Simulation summary

ordered Ge₀.₅Si₀.₅C (P4̄m2) by DFT (PBEsol) => bulk modulus 204 GPa
cubic perovskite MgKF₃ by DFT (PBE) => bulk modulus 67 GPa [experiment: bulk modulus = 75 GPa (cubic perovskite, adiabatic)]
full-Heusler SnFe₂Ti by DFT (PBEsol) => bulk modulus 207 GPa
WSiC₂ (P6₃mc) by PET-OMAD-S (machine-learned potential) => bulk modulus 225 GPa